First-principles data

ordered Ge0.125Si0.875 (R3, no. 146), under biaxial strain of -1.5% in the (0001) plane, other dimensions fixed / DFT-PBEsol (remark: doubtful) / density of states within about 0.2 eV of the Fermi energy: 0.130 states/eV per atom
ReMnPt4Ga2 (R-3m) / DFT-r2SCAN / density of states within about 0.2 eV of the Fermi energy: 0.464 states/eV per atom / degree of spin polarisation around EF: 2.85 % / largest single-site spin moment (m_max): 3.931 μ_B
AuCdSb (F-43m) / PW91 / density of states within about 0.2 eV of the Fermi energy: 0.306 states/eV per atom / mean magnitude of the group velocity on the Fermi surface: 8.895 10⁵ m/s
Ga4N3As (P3m1), -3% uniaxial strain along [1-100] / DFT (LDA) / density of states within about 0.2 eV of the Fermi energy: 0.158 states/eV per atom / total energy per atom referenced to zero strain: 7.876 meV per atom / uniaxial stress (+ tensile, − compressive): -6.025 GPa
Fe1 In1 Pd6 (P4/mmm, no. 123) / DFT (LDA) / density of states within about 0.2 eV of the Fermi energy: 0.805 states/eV per atom / degree of spin polarisation around EF: -16.60 % / largest single-site spin moment (m_max): 3.181 μ_B
hcp Pd / rSCAN / density of states within about 0.2 eV of the Fermi energy: 2.213 states/eV per atom
Br1 F6 K2 Te1 (Fm-3m, no. 225), at 4 GPa / SCAN / density of states within about 0.2 eV of the Fermi energy: 0.314 states/eV per atom
Ba2ZrTaO6 (P4/mmm), -1% uniaxial strain along [100] / RPBE / density of states within about 0.2 eV of the Fermi energy: 0.198 states/eV per atom
C1 N2 Nb3 Ru1 (I4mm, no. 107), at 4 GPa / DFT-PBE / density of states within about 0.2 eV of the Fermi energy: 0.580 states/eV per atom
BiRuFe2O6 (R3) / DFT-PBE / density of states within about 0.2 eV of the Fermi energy: 0.561 states/eV per atom / degree of spin polarisation around EF: -87.34 % / largest single-site spin moment (m_max): 3.635 μ_B
HfVCN (R3m) / DFT-PBE / density of states within about 0.2 eV of the Fermi energy: 0.462 states/eV per atom / mean magnitude of the group velocity on the Fermi surface: 3.919 10⁵ m/s
HfWCN (P4/mmm), on the lattice of HfNbCN / DFT-PBEsol / density of states within about 0.2 eV of the Fermi energy: 0.425 states/eV per atom / mean magnitude of the group velocity on the Fermi surface: 7.104 10⁵ m/s
Re1 Ru9 (P-6m2, no. 187) / WC / density of states within about 0.2 eV of the Fermi energy: 0.781 states/eV per atom
rock-salt ScSb (Fm-3m, no. 225) / DFT-PBE / density of states within about 0.2 eV of the Fermi energy: 0.184 states/eV per atom / mean magnitude of the group velocity on the Fermi surface: 6.501 10⁵ m/s / Hill shear modulus: 34.63 GPa / Young's modulus (Voigt–Reuss–Hill average): 88.41 GPa / C11: 150.7 GPa / C12: 23.57 GPa
rock-salt ZrN (Fm-3m, no. 225), under biaxial strain of +1.2% in the (001) plane / WC / density of states within about 0.2 eV of the Fermi energy: 0.343 states/eV per atom / mean magnitude of the group velocity on the Fermi surface: 9.872 10⁵ m/s
Hf3Ti2N5 (R-3m), -2.4% biaxial strain in the (0001) plane / RPBE / density of states within about 0.2 eV of the Fermi energy: 0.387 states/eV per atom